DFT results

HSE06 ΔSCF on r2SCAN geometries run on amorphous-phase InGaZnO4, O atom (neighbours Ga at 1.86 Å (which has 4 O), Ga at 1.92 Å (5 O), Zn at 2.20 Å (5 O), In at 2.22 Å (6 O)), pristine, quenched model 3 (remark: not checked against measurements; a learned potential made the glass) finished: O 1s core-level shift (CLS) from the mean O binding energy in the pristine film = 0.38 eV
r2SCAN+rVV10 run on SiO2(101) (α-cristobalite, single SiOH: 4.9 nm⁻²), C atom (in a molecule with no bond to the surface; bonded to H and 2 O) of intact adsorbed HCOOH, surface concentration Γ = 0.61 nm⁻² finished: interatomic distance between bonded C and H atoms = 1.10 Å, d_min(C–O) = 1.22 Å, maximum C–O bond length = 1.30 Å, perpendicular height above the outermost heavy atom of the adsorbate-free substrate = 1.7 Å